Within rev-vdW-DF2, BiInSeSn (No. 156) (remark: without LO-TO splitting) is found to have an ω$_{max}$(Γ) of 182 cm^-1.
Within r²SCAN, YLuInF7 (Amm2) (on the lattice of LuScInF7) (remark: without LO-TO splitting) is found to have an ω$_{max}$(Γ) of 585 cm^-1.
CsYSTe (R3m) was studied in GGA-PBEsol (remark: without LO-TO splitting), where its ω$_{max}$(Γ) equals 231 cm^-1.
Nb$_{2}$NiPt (No. 123) was studied in PET-OMat-S (machine-learned potential) (remark: without LO-TO splitting), where its ω$_{max}$(Γ) equals 258 cm^-1.
rhombohedral LaAlO3 (R-3c) was studied in r²SCAN (remark: without LO-TO splitting), where its ω$_{max}$(Γ) equals 771 cm^-1.
Within r²SCAN, Ga$_{4}$O$_{8}$Sn (No. 12) (remark: without LO-TO splitting) is found to have an ω$_{max}$(Γ) of 777 cm^-1.
AsNa$_{3}$S$_{4}$ (No. 31) (at the lattice parameters of Ag$_{3}$AsS$_{4}$) was studied in PET-OMAD-S+D3(BJ) (machine-learned potential) (remark: without LO-TO splitting), where its ω$_{max}$(Γ) equals 445 cm^-1.
Cd$_{3}$HgS$_{2}$Se$_{2}$ (No. 160) was studied in HSE (remark: without LO-TO splitting), where its ω$_{max}$(Γ) equals 283 cm^-1.
AlGa$_{2}$PSb$_{2}$ (No. 156) (under biaxial strain of -1% in the (10$\bar{1}$0) plane) was studied in GGA-PBEsol (remark: without LO-TO splitting), where its ω$_{max}$(Γ) equals 350 cm^-1.
Within GGA-PBEsol, Ga$_{3}$InP$_{4}$ (No. 6) (at p = 1.5 GPa) (remark: without LO-TO splitting) is found to have an ω$_{max}$(Γ) of 388 cm^-1.
Within GGA-PBEsol, AlCNbZr (No. 164) (remark: without LO-TO splitting) is found to have an ω$_{max}$(Γ) of 627 cm^-1.
Ga$_{3}$TiV$_{2}$ (No. 65) was studied in r²SCAN (remark: without LO-TO splitting), where its ω$_{max}$(Γ) equals 317 cm^-1.